Calculated properties

Hf$_3$O$_8$Zr in Amm2 (uniaxially strained by -1% along [001]) was studied in r²SCAN, where its volume equals 10.9 Å³ per atom.